Calculated properties

Crystal	Symmetry	Theory	Volume [Å³/atom]
KNaSb2Se4	P-1, triclinic	r²SCAN+rVV10	29